Simulation summary

cubic trinickel silicide (Ni3Si) (Pm-3m), Cr diffusing by the vacancy mechanism, Ni-site species + V_Ni pair, chemical-potential range cut off by elemental precipitation or spontaneous vacancies, stability against other compounds not imposed by optB86b-vdW on r2SCAN geometries (remark: the same calculation in r2SCAN missed its lab check; an upper bound; diffusion in real samples may be far faster) -> activation energy of diffusion with equilibrium vacancies, Ni-rich 2.48 eV, activation energy of diffusion with equilibrium vacancies, Si-rich 1.88 eV
cubic silver (Ag) (Fm-3m), under [211] uniaxial tensile stress by r²SCAN (remark: past the first instability in r2SCAN) -> stored elastic energy at 10% elongation 34.9 meV/atom, stored elastic energy at 12.5% elongation 50.3 meV/atom, stored elastic energy at 15% elongation 66.7 meV/atom, stored elastic energy at 17.5% elongation 83.2 meV/atom, stored elastic energy at 20% elongation 99.4 meV/atom
reaction Ru(chd)(CO)* → Ru(chd)* + CO* on Ru/Si-terminated CsCl-type RuSi(110) precovered with 14.4 Si per nm², 0.97 nm² cell, chd: 1,3-cyclohexadiene by harmonic transition-state theory on rev-vdW-DF2 (remark: this method missed its lab check on clean surfaces' barriers; the surface itself rearranges; an adsorbed state may be short-lived; the saddle has no imaginary mode on a rigid slab) -> log10 of the reverse reaction rate per site in s⁻¹ at unit coverages and 300 °C 5.0
distorted, bare (100) slab of cubic TaN, N atom (bonded to H, C and Si, and to Ta of the surface; one of 2 alike) of intact adsorbed SiH2(NHtBu)2, coverage 0.65 × 10¹⁴ cm⁻² by r2SCAN ΔSCF on r2SCAN+rVV10 geometries (remark: its lab check passed, but had no case like this; the thin slab distorts; the surface is metastable, as it has a lower form; the slab is probably too thin, so it may be 0.4 eV off; the hole is probably overscreened in this small cell) -> N 1s core-level binding energy (CLBE, Fermi-level reference, aligned to one measured peak) 399.91 eV, N 1s core-level shift with respect to the substrate line 1.48 eV, relaxation contribution to the N 1s chemical shift with respect to the substrate peak 1.36 eV
Si(110) covered with hydrogen except at the reacting site, band of the Si-H stretch of SiH bonded to three Si (4 modes per cell) at the reacting site after the step BCl3(g) → BCl2* + Cl* (at two bonded surface atoms (bare Si and bare Si)), cell area 1.3 nm² by PBEsol (remark: the product may have lower forms) -> intensity-weighted band center in the harmonic approximation 2107 1/cm
hexagonal ruthenium (Ru) (P63/mmc), solute Mn on the (0001) surface, unreconstructed vicinal (01-19) surface, close-packed A-type step (square microfacet), alternating A and B steps, average terrace width 10.5 Å, one Mn per 8.1 Å of step length, relative to Mn substituting for a surface-layer Ru atom at the terrace center by PBEsol (remark: not checked against measurements) -> E_site (solute replacing Ru at the step edge) -0.24 eV, site energy for substitution of a top-layer Ru atom at the foot of the step 0.10 eV, relative energy of the step-bound adatom configuration (additional Ru atom taken at the bulk energy per atom) -0.18 eV, site energy of the solute adsorbed on the terrace, with a bulk reservoir for the extra ruthenium atom 0.86 eV
amorphous oxide of In and Zn in the atomic ratio 1:3, O atom (bonded to 1 In and 3 Zn; 3.54 Å from the defect) at an O vacancy with one H 2.1 Å away (charge -1; as H on metal; the missing O was bonded to 2 In and 2 Zn; the metals nearest to the vacant site are Zn at 1.7 Å, In at 2.0 Å, Zn at 2.3 Å, In at 2.6 Å and Zn at 2.6 Å) by r²SCAN (remark: such values missed their lab check; a learned potential made the glass; it may ionize in a larger cell; metals trap two of the electrons, and in HSE06 such forms are almost never as stable as charge +1) -> electric quadrupole coupling constant C_Q of the O-17 nucleus -1.68 MHz, EFG tensor asymmetry 0.35
amorphous InGaZnO4, Zn atom (neighbours O at 1.94, 2.01 and 2.03 Å; H at 1.77 Å; nearest metal Zn at 3.10 Å; 1.77 Å from the defect) at an O vacancy holding one H (charge 0; as H on metal; the missing O was bonded to 1 Ga and 3 Zn; nearest metals Zn at 1.7 Å, Zn at 1.9 Å, Ga at 2.1 Å, Zn at 2.2 Å and In at 3.4 Å) by LAK on r2SCAN geometries (remark: a learned potential made the glass; it may ionize in a larger cell; this form is never the stable one in HSE06) -> s-projected atomic spin population (PAW sphere) 0.006 electrons, p-orbital spin population in the atom's PAW sphere 0.009 electrons, spin-up minus spin-down d occupation in the atom's PAW sphere 0.009 electrons
reaction RhCl(CO)2* → Rh(CO)2* + Cl* on Si-terminated MnP-type RhSi(011) (axes b < a < c) precovered with 7.6 I per nm², surface cell area 1.58 nm² by harmonic transition-state theory on optB88-vdW//rev-vdW-DF2 (remark: the same calculation in rev-vdW-DF2 missed its lab check on clean surfaces' barriers; the saddle is mainly another motion than the bond's breaking; may be too fast, as any rise to the separated fragments isn't counted) -> log10 of the forward rate coefficient in s⁻¹ at 200 °C -0.7, log10 of the forward rate coefficient in s⁻¹ at 300 °C 1.5, log10 of the forward rate coefficient in s⁻¹ at 400 °C 3.0
gas-phase ligand-exchange reaction Co(acac)2 + SiCl4 → Co(acac)Cl + SiCl3OC(CH3)(CHC(CH3)(O)), acac: acetylacetonate by ωB97X-D3(BJ) -> transition-state entropy at 298 K and 1 bar (relative to the separated reactants, quartet path, step 1 of 2) -171.1 J/(mol K), zero-point contribution to the transition-state enthalpy (relative to the separated reactants, quartet path, step 1 of 2) 2.2 kJ/mol
CH3CH/Rh(100) adsorption system by rev-vdW-DF2 -> sum of net atomic Bader charges over the adsorbate -0.24 e, Δφ on adsorption at 1.16 nm² per adsorbate -0.37 eV, ω_max of the adsorbate (harmonic) 3007 1/cm
cleavage of the SiH(OH)-Si back bond (the Si-Si bond) by water with NH3 as helper on an edge of a ten-atom Si cluster capped with H, representing a Si(100) face, in aqueous solution, 3 additional explicit water molecules, 1 M etchant, direct pathway without adduct formation by PBE0-D3(BJ)/SMD//B3LYP-D4 (remark: this method missed its lab check) -> free energy of activation ΔG_act (25 °C, max. rise from reactants or any prior minimum) 41.3 kJ/mol, common logarithm of the transition-state theory (TST) rate per bond per second in 1 molar etchant at 25 °C 5.6
hydroxylated m-HfO2(-111) (2.3 terminal OH nm⁻², 2.3 bridging OH nm⁻²), reaction O-AlMe(OiPr)* + H2O → O-Al(OH)(OiPr)* + CH4 (co-reactant's ligand exchange; following O-H* + AlMe2(OiPr) → O-AlMe(OiPr)* + CH4; the grafted Al is bonded to one O and one OH of the surface), 1.31 nm² surface cell by rev-vdW-DF2//r2SCAN+rVV10 (remark: not checked against measurements) -> pre-reaction adsorption energy, negative when bound -1.24 eV, E(separated products) − E(separated reactants) -1.34 eV, pre-desorption reaction energy, from separated reactants to adsorbed products -1.57 eV, energy cost of desorbing the gaseous product from the surface 0.23 eV
parallel bilayer of MgCl2 on GaS in AbbA AbC stacking, stacking written from the bottom layer up, anion sites capitalized, lattice mismatch fully accommodated by strain by optB86b-vdW (remark: not checked against measurements) -> ΔE_stack (reference: AbbA BcA) 53.32 meV per unit cell, interlayer distance between facing atomic planes 3.665 Å, electrostatic potential offset between vacuum plateaus (top minus bottom) 51.4 mV
4H-SiC(0001), with one OH on each top Si atom, band of the Si-O stretch of OH bonded to Si (mixed with the rock of CH3 bonded to Si; 2 modes per cell) at the reacting site after the step O-H* + SiMe3(NMe2) → O-SiMe3* + HNMe2, 1.0 nm² cell by r2SCAN+rVV10 (remark: an idealized termination; the product may have lower forms) -> lowest harmonic normal-mode frequency within the band 861 1/cm, harmonic wavenumber of the highest mode in the band 879 1/cm, ν̃_harm (E ⊥ surface) 878 1/cm, harmonic frequency ω as probed by a surface-parallel IR field 864 1/cm
1T-PtSe2 monolayer, free-standing, with adjacent upper-face and lower-face Se vacancies at minimum separation and one Nb atom by rev-vdW-DF2 on r2SCAN+rVV10 geometries (remark: not checked against measurements; may not be converged; a trap on the path costs more to leave) -> E_b for penetration through the sheet, from the landing site 0.99 eV